- WTe3 (Cmcm, #63), +1.8% shear strain between [001] and [100]: hybrid DFT (HSE06) density of states within about 0.2 eV of the Fermi energy 0.248 states/eV per atom
- NaHCl2 (Pnnm, #58), +3% uniaxial strain along [010]: hybrid DFT (HSE06) average strain perpendicular to the loading direction -0.911 %
- SrBa2Li3AsSb2 (Amm2, #38): PET-OMat-S (machine-learned potential) V/N 30.2 Å³ per atom
- Ta5CN4 (R-3m): DFT (r2SCAN) ρ 14.92 g/cm^3, mean nearest-neighbour (NN) spacing 2.189 angstrom, unit-cell edge length a 3.132 angstrom, average Ta-site bond length (6 nearest neighbors) 2.213 angstrom
- InPt3 (I4/mmm, #139), +2.4% uniaxial strain along [110]: DFT (r2SCAN) unit-cell edge length a 4.127 angstrom, unit cell dimension c 7.699 angstrom, ρ 17.73 g/cm^3, mean nearest-neighbour (NN) spacing 2.822 angstrom, shortest In–neighbor distance in the first coordination shell 2.822 angstrom, longest In bond length in the first coordination shell 2.955 angstrom [measured: unstrained InPt3 (yixunite, Pm-3m): density = 18.33 g/cm³ (given as specific gravity)]
- SnTl2F2Cl4 (C2/m, #12), +2% biaxial strain in the (001) plane, other dimensions held: rev-vdW-DF2 mh* (harmonic average over directions) 0.864 m₀, strain energy Es 0.971 meV atom⁻¹, average in-plane stress (tensile positive) 0.592 GPa
- C14H14N4O4 (P-1), +3% biaxial strain in the (001) plane, other dimensions held: HSE06+D3(BJ) (remark: doubtful) effective mass of electrons 3.07 m₀
- VCo (Pm-3m, #221), -1% uniaxial strain along [110]: LAK density of states within about 0.2 eV of the Fermi energy 0.352 states/eV per atom, ⟨vF⟩ 2.682 10⁵ m/s, spin polarization near the Fermi level 75.12 %, maximum local spin moment 1.767 μ_B, strain energy Es 1.118 meV atom⁻¹, applied uniaxial stress (σ > 0 for tension) -2.654 GPa
- Lu6Se5 (C2/m, #12), -0.8% biaxial strain in the (001) plane: hybrid DFT (HSE06) computed bandgap energy 0.00 eV
- Ga2In2PSb3 (R3m, #160): PET-OMAD-S (machine-learned potential) Voigt–Reuss–Hill shear modulus 21.53 GPa, isotropic Young's modulus in the Voigt–Reuss–Hill (VRH) scheme 56.18 GPa, C11 78.44 GPa, C12 32.09 GPa, C13 29.25 GPa, C33 93.94 GPa
- VTiO4 (Pmc2_1, #26), -0.75% biaxial strain in the (001) plane: BLYP density of states within about 0.4 eV of the Fermi energy 0.210 states/eV per atom, spin polarization near the Fermi level 80.83 %, maximum local spin moment 0.978 μ_B
- Pd6MnV (P4/mmm, #123), at 10 GPa: PBEsol+SOC net magnetic moment μ 0.59 μ_B/atom
- SnCuLa3Se7 (P6_3, #173): MGGAC computed bandgap energy 2.02 eV
- Zn3HgSe4 (P-4m2, #115): Stillinger-Weber (force field) (remark: without LO-TO splitting) highest phonon wavenumber at q = 0 (without LO–TO splitting) 329 cm^-1
- Ni3PtSr2 (R-3m, #166): DFT-PBEsol (remark: without LO-TO splitting) highest phonon wavenumber at q = 0 (without LO–TO splitting) 205 cm^-1
- Fe2Co3Pd2 (C2/m): EAM (force field) V/N 12.5 Å³ per atom